An H atom (neighbours In at 1.97 Å (which has 5 O), In at 2.25 Å (5 O); nearest O at 2.64 and 2.79 Å) at an O vacancy holding one H (charge +1; as H on metal; the missing O was bonded to 3 In and 1 Ga; nearest metals In at 2.1 Å, In at 2.2 Å, Ga at 2.3 Å, In at 2.3 Å and Ga at 3.3 Å) in am-InGaZnO₄ was studied in LAK on r2SCAN geometries (remark: such values missed their lab check, which had only other elements; a learned potential made the glass), where its ²H quadrupolar coupling constant (C_Q) equals 0.027 MHz and its quadrupole asymmetry parameter η equals 0.50.